According to DFT-PBEsol, BaLi$_{2}$SSiTe$_{3}$ (space group Cm) has an electron band mass of 0.35 mₑ.